Computed values

r²SCAN+rVV10 and r²SCAN predicts that AgInAl$_4$Se$_8$ (C2) (remark: signs depend on the cell's orientation) has a piezoelectric stress coefficient e$_{14}$ of -0.06 C/m², a piezoelectric stress coefficient e$_{16}$ of 0.17 C/m², a piezoelectric stress coefficient e$_{21}$ of 0.16 C/m², a piezoelectric stress coefficient e$_{22}$ of -0.09 C/m², a piezoelectric stress coefficient e$_{23}$ of -0.15 C/m² and a piezoelectric stress coefficient e$_{25}$ of -0.05 C/m².

DFT (r2SCAN) predicts that HgAu$_2$F$_8$ (P4/mcc) has an average self-force constant of Hg of 135 N/m, an average self-force constant of Au of 559 N/m and an average self-force constant of F of 143 N/m.

DFT (r2SCAN) predicts that samarium hydroxide sulfate (P2$_1$/c) has a frequency of the highest phonon mode of 3684 1/cm, an average phonon wavenumber of 624 1/cm, a Debye temp. (from avg. phonon frequency) of 1197 K, a width of the largest phonon bandgap of 2412 1/cm, a zero-point energy (ZPE) of 116.0 meV atom⁻¹ and a c$_v$ at 298 K of 0.472 J g⁻¹ K⁻¹.

r²SCAN+U gives NiVO$_4$ (C2/m) (calculated at 600 K) a median group velocity of heat-carrying phonons along the direction of lowest thermal conductivity of 2.2 km s⁻¹ and a median phonon lifetime (heat-carrying modes, minimum-κ direction) of 5.5 ps.

DFT (r2SCAN) gives InPS$_4$ (I$\bar{4}$) a 298 K rms displacement ⟨u_c²⟩^(1/2) of indium atoms of 0.127 Å, an rms thermal displacement of In atoms normal to the c axis at 298 K of 0.116 Å, a 298 K rms displacement ⟨u_c²⟩^(1/2) of phosphorus atoms of 0.108 Å, an rms thermal displacement of P atoms normal to the c axis at 298 K of 0.107 Å, a 298 K rms displacement ⟨u_c²⟩^(1/2) of sulfur atoms of 0.142 Å and an rms thermal displacement of S atoms normal to the c axis at 298 K of 0.124 Å.

r²SCAN+SOC gives p-type transport in octalithium stannate (R$\bar{3}$) a maximum PF/τ at 300 K of 29 ×10¹⁰ W/(m K² s), a maximum PF/τ at 600 K of 40 ×10¹⁰ W/(m K² s) and a maximum PF/τ at 900 K of 40 ×10¹⁰ W/(m K² s).

r²SCAN+SOC predicts that CaCuP (P6$_3$/mmc) (remark: The undoped crystal's own electrons and holes change the coefficient by 10 μV/K or more up to 10¹⁹ per cm³ at 300 K, up to 10²⁰ at 600 K and up to 10²⁰ at 900 K, and the second set's often at heavier doping and lower temperature too. Those values hang on the overlap, and on giving electrons and holes the same relaxation time. r2SCAN can close a real gap. HSE06 gives these bands a gap of 0.40 eV) has an intrinsic carrier concentration at 300 K of 3.3e+19 cm^-3, an intrinsic carrier concentration at 600 K of 7.7e+19 cm^-3 and an intrinsic carrier concentration at 900 K of 1.4e+20 cm^-3.

r²SCAN+rVV10 predicts that Ba3AlS4Br (Pnma) has an average self-force constant of Ba of 66 N/m, an average self-force constant of Al of 236 N/m, an average self-force constant of S of 108 N/m and an average self-force constant of Br of 47 N/m.